Calculated properties

| Crystal | System | Method | Remark | Quadrupole coupling C_Q of ¹⁷O [MHz] | Field-gradient asymmetry η |
|---|---|---|---|---|---|
| amorphous-phase InGaZnO₄ | O atom (bonded to 2 Ga and 1 Zn; 3.29 Å from the defect) at an O vacancy holding one H (charge -1; as H on metal; the missing O was bonded to 1 Ga and 2 Zn; nearest metals Zn at 1.9 Å, Ga at 2.0 Å, Zn at 2.1 Å, Ga at 2.6 Å and Zn at 2.9 Å) | r2SCAN | such values missed their lab check; a learned potential made the glass; metals trap two of the electrons, and in HSE06 such forms are almost never as stable as charge +1; includes a lasting rearrangement of the glass | 4.95 | 0.89 |